WF6 adsorbed on the Ir(111)(2×2)-O surface with O in fcc hollows at 1/4 ML (intact molecule, surface coverage 0.98 nm^-2) was studied in vdW-DF2 (remark: partly dissociated, with a bond stretched by over 18%; a bond of the surface opens), where its shortest interfacial W-O bond, adsorbate W to substrate O equals 1.82 Å. WCl6/(2×2)-O/Ru(0001) with a quarter monolayer of hcp-site O (coverage 0.99 per nm², reacted: split into WCl4 (on O and Ru) and 2 × Cl (on Ru), 2 W-Cl bonds opened) was studied in vdW-DF2, where its shortest interfacial W-O bond, adsorbate W to substrate O equals 1.77 Å.